{"formula": "germanium", "case": "S_Ge-C_Ge pair, spin-polarized, total moment 1 μB at charge state +1 and 0 μB at charge state 0", "xc": "HISS", "remark": "such barriers missed their lab check, and real ones can be far lower", "classical capture barrier from the configuration-coordinate curves (electron capture at charge +1) [eV]": 0.28, "Marcus capture barrier (electron capture at charge +1) [eV]": 0.28, "Marcus capture barrier (hole capture at charge 0) [eV]": 0.19}
{"formula": "silicon", "case": "Sb_Si-As_Si pair, spin-polarized, total moment 1 μB at charge state +1 and 0 μB at charge state 0", "xc": "DD-r2SCAN", "remark": "it has rearranged away from the named sites; the pair isn't bound at some charges; one vibration describes it poorly; from an extrapolated curve; such barriers missed their lab check, and real ones can be far lower", "classical capture barrier from the configuration-coordinate curves (electron capture at charge +1) [eV]": 0.01, "classical capture barrier from the configuration-coordinate curves (hole capture at charge 0) [eV]": 0.02}